Calculated properties

Crystal	System	Functional	Average bond length for the stretching mode [Å]	Longitudinal interatomic force constant (Cartesian IFC) of the bond [eV/Å²]	Hydrogen-bonding distance r(H···O) [Å]
alpha-cristobalite SiO<sub>2</sub> (101) surface carrying 4.9 × 10¹⁴ single silanols/cm²	band of the O-H stretch of hydrogen-bonded OH bonded to Hf and Si (one mode per cell) at the reacting site before the step O-HfCl3* + MeNH2 → O-HfCl2(NHMe)* + HCl (earlier: HfCl4 binds at O-H and loses Cl as HCl), 1.6 nm² cell	r²SCAN+rVV10	0.978	42.9	2.15